r2SCAN+rVV10 predicts that wurtz-stannite CdCu2SiSe4 has a ρ of 5.48 g/cm3, an energy above the convex hull of competing phases of -1 meV atom⁻¹ and an atomization energy per atom of 3.61 eV per atom.